Calculated properties

crystal	symmetry	system	functional	remark	result
reaction Si(SiH3)(OH)2-SiH3 + H2O (Si-Si cleavage, aqueous, Si cluster model)	-	4 further explicit waters, in pure water, direct path with no adduct	r2SCAN-D4/SMD//B3LYP-D4	this method missed its lab check; in ωB97M-V/SMD it lies below a neighboring minimum, so is no barrier from that side	Gibbs energy of the second transition state relative to the separated reactants (H transfer, 25 °C) 49.1 kJ/mol
HfZrO4	#4	point defect Mn_{Zr}, an ordered alloy	DD-RSH-CAM	less sure for a partly filled d or f shell; a charge may not be stable; the carriers may be the host's own; this method missed its lab check	transition level above valence band (-2/-3) 6.50 eV; transition level below conduction band (-2/-3) 0.22 eV
Ti-for-Al substitution at the Σ5 (210)[001] symmetric tilt grain boundary in NiAl of CsCl type	-	one solute atom per 0.73 nm²	DFT (PBEsol)	not checked against measurements	Rice-Wang change in the work of separation per solute atom (negative if embrittling) (solute at its most stable site on either fracture surface) 0.43 eV
MoOF4(ads) on CO-precovered Mo(110) with a CO areal density of 10.7 × 10^14 cm⁻²	-	1.12 nm² cell	optB88-vdW//rev-vdW-DF2	the same calculation in rev-vdW-DF2 missed its lab check on clean surfaces; a ligand has nearly left the adsorbed molecule; it may split as it lands; it binds differently on the clean surface	change in adsorption energy from the clean surface (positive if weaker) 2.66 eV
initially bare anatase TiO2(001), after adsorbing 10.9 HF per nm²	-	removal of one surface atom as H2O(g), 1.28 nm² cell	r2SCAN+rVV10	not checked against measurements; a rebuilt layer, which a real surface needn't reach; an upper bound; the starting surface has a lower form	removal energy (at the easiest site found, with any ligands taken from the surface) 0.61 eV
the reaction Si3H8* → SiH3SiH2* + SiH3* on Si-terminated NiSi2(111) precovered with 1.7 PF3 per nm²	-	1.15 nm² cell	r2SCAN+rVV10//rev-vdW-DF2	the same calculation in rev-vdW-DF2 missed its lab check on clean surfaces' barriers; an adsorbed state may be short-lived; only an estimate, as no saddle converged	reverse activation barrier from the separately adsorbed products 2.10 eV
cleavage of the Si–O bond by HF in water for the Si(OH)3-OSi(OH)3 cluster model of SiO2	-	2 further explicit waters, etchant at 1 mol/L, associative path	PBE0-D3(BJ)/SMD//B3LYP-D4	this method missed its lab check	Gibbs energy barrier at 25 °C (largest rise from the reactants or any minimum reached first) 57.2 kJ/mol; log10 of the Eyring rate per bond in s⁻¹ (25 °C, 1 mol/L of etchant) 2.8
(OH + H)/Ge(100)-(2×1) (one pair per dimer, all OH on one side of the row)	-	F atom (bonded to Ge of the surface) of reacted NF3 (split into F2N (on Ge) and F (on Ge)), coverage 0.78 per nm²	r2SCAN+rVV10	other products may be lower	bond length F-Ge (to the surface) 1.76 Å; height above the adsorbate-free surface's top heavy atom 0.2 Å
gas-phase e⁻ + NbF5(C5H5N) → NbF5 + [C5H5N]⁺ + 2 e⁻	-	py: pyridine	r2SCAN-D4//ωB97X-D3(BJ)	not checked against measurements	thermochemical threshold energy at 0 K 10.10 eV
nitrogen diffusing through bulk iridium	-	-	DFT (r2SCAN)	this method missed its lab check	migration barrier of the interstitial N 2.26 eV
polar orthorhombic (Pca21) ZrO2 with In on 6.25% of the cation sites and compensating vacancies on 1.56% of the O sites	-	(111) film at +2% biaxial strain, one quasi-random Zr30In2O63 cell, uniform polarization reversal with the polar and spacer layers swapping roles	DFT (PBEsol)	the same calculation in r2SCAN+rVV10 missed its lab check; real films switch at far lower fields	intrinsic coercive field from the path's steepest slope (forward) 6.0 MV/cm; intrinsic coercive field from the path's steepest slope (backward) 6.2 MV/cm
(2×2)-O/Ru(0001) (0.25 ML, hcp hollow)	-	C atom (bonded to 3 H and Zn; one of 2 alike) of intact adsorbed ZnMe2, coverage 0.99 per nm²	r2SCAN ΔSCF on r2SCAN+rVV10 geometries	its lab check passed, but had no case like this; at best metastable, as a reacted form is lower	core-level C 1s binding energy (from the Fermi level, calibrated to one measured line) 282.80 eV
CH2CNCH on Co/Si-terminated CoSi2(110)	-	-	RPBE//rev-vdW-DF2	the same calculation in rev-vdW-DF2 missed its lab check	formation energy (against CH4(g), NH3(g) and H2(g)) 5.18 eV
Si in the core of the Σ5 (001) CSL twist boundary in bcc W	-	substituting for W, 1.99 solute atoms per nm²	DFT (r2SCAN)	-	shortest Si-W distance 2.61 Å; Bader charge of the Si solute -0.48 e; expansion normal to the boundary, relative to the clean one 0.00 Å
a-HfO2 surface at a coverage of 6.7 OH/nm²	-	band of the Hf-O stretch of OH bonded to two Hf (one mode per cell) at the reacting site before the step O-H* + O-HfCl3* → (O)2HfCl2* + HCl (earlier: HfCl4 binds at O-H and loses Cl as HCl), 1.2 nm² cell	DFT (PBEsol)	one small patch, and a learned potential made the glass	mean length of the stretching bonds 2.098 Å
an As dangling bond (backed by one As, one Ga and one In) near the interface of Al2O3 on As-terminated In0.5Ga0.5As(001)	-	1.4 Å into the In0.5Ga0.5As from interface 2, the lower As-terminated (001) face of In0.5Ga0.5As against Al2O3, total charge 0, reaction: among the atoms of As-H + HCl, a step that breaks As-H, As-H and Ga-As and forms As-As and H-H	HSE06 + transition-state theory with a kT/h prefactor	one path at one site in one model; a more direct path may be much lower; not checked against measurements	log10 of the zero-point-corrected forward rate per second (at 125 °C) -10.1; log10 of the zero-point-corrected forward rate per second (at 400 °C) -0.4; log10 of the zero-point-corrected reverse rate per second (at 125 °C) 2.8; log10 of the zero-point-corrected reverse rate per second (at 400 °C) 7.2
excess Y atom dissolved in OSG (SiCOH) with 1 methyl : 3 Si	-	charge +1, Fermi level at mid-gap, mean over cells' lowest sites	HSE06 on r2SCAN geometries	not checked against measurements; the glass is a bond-switching model	solution energy (against a free Y atom) -5.05 eV
gaseous TeO2Br2	-	name: dibromodioxotellurium	binary-encounter-Bethe (BEB) theory on G0W0 levels//ωB97X-D3(BJ)	not checked against measurements	total electron-impact ionization cross section at 12 eV 0.0791 Å²; total electron-impact ionization cross section at 15 eV 1.87 Å²; total electron-impact ionization cross section at 20 eV 5.32 Å²; total electron-impact ionization cross section at 30 eV 9.96 Å²; total electron-impact ionization cross section at 50 eV 13.8 Å²; total electron-impact ionization cross section at 70 eV 14.6 Å²
monoclinic ZrO2	P21/c	Co on Zr's site, charge +2, spin 5/2, about C1 symmetry, nucleus: O with 1 Co at 2.08 Å and 3 Zr at 2.11 to 2.23 Å, 2.08 Å from the atom with the most spin	hybrid DFT (HSE06)	a lower, rearranged state exists; the ground state is unsure	principal ¹⁷O hyperfine value (smallest in size) -8.62 MHz; principal ¹⁷O hyperfine value (middle in size) -9.40 MHz; principal ¹⁷O hyperfine value (largest in size) -19.8 MHz; core-polarization part of the isotropic ¹⁷O hyperfine coupling 2.74 MHz
H2O(ads) → OH(ads) + H(ads) on HfSi(210) (Si termination, b < c < a setting)	-	-	r2SCAN+rVV10//rev-vdW-DF2	the same calculation in rev-vdW-DF2 missed its lab check	activation barrier from the adsorbed reactant 0.63 eV; energy of the transition state relative to the gas-phase reactant -0.47 eV
β-Ga2O3	C2/m	N on O's site next to a vacancy of O, on the O site with 4 Ga neighbours at a mean 2.01 Å and the O site with 3 Ga neighbours at a mean 1.87 Å, net spin 1 μB at charge 0 and 0 μB at charge -1, in a metastable form at charge 0	r2SCAN + one-dimensional multiphonon theory with HSE06 coupling	one charge is never the lowest (negative U); such values missed their lab check badly, and real capture can be far faster	direct multiphonon capture cross-section at 300 K (electron capture at charge 0) 7.6e-14 cm²
H-passivated Si(100)-2×1 surface made up of H–Si–Si–H dimers	-	band of the symmetric C-H stretch of CH3 bonded to C (6 modes per cell) at the reacting site after the step Si-H* + Hf(NEt2)4 → Si-Hf(NEt2)3* + HNEt2, 1.2 nm² cell	DFT (PBEsol)	the product may have lower forms	harmonic wavenumber (intensity-weighted mean) 2946 cm-1
hydrolytic Ti–N bond scission by H2O in aqueous solution (oxidised titanium nitride surface modelled as a TiF3-NH2 cluster)	-	3 further explicit waters, in pure water, hydrolysis	DLPNO-CCSD(T)/CBS//B3LYP-D4 plus ωB97M-V/SMD solvation	this method missed its lab check; includes the metal's uptake of water; the metal may hold too few waters	Gibbs energy of the reactant complex relative to the separated reactants (25 °C) -109.0 kJ/mol; Gibbs energy of the transition state relative to the separated reactants (Ti-N breaks, 25 °C) -57.2 kJ/mol; Gibbs energy of the product complex relative to the separated reactants (25 °C) -123.1 kJ/mol
bare Rh(111)	-	N atom (in a molecule with no bond to the surface; bonded to 2 C and Si) of intact adsorbed SiH3(NiPr2), coverage 1.01 per nm²	PBEsol ΔSCF on r2SCAN+rVV10 geometries	not checked against measurements; at best metastable, as a reacted form is lower; the hole is probably overscreened in this small cell	core-level N 1s binding-energy shift (relative to N bonded to 2 C and Si in gaseous SiH3(NiPr2), after adding the adsorbate-free surface's work function) -0.60 eV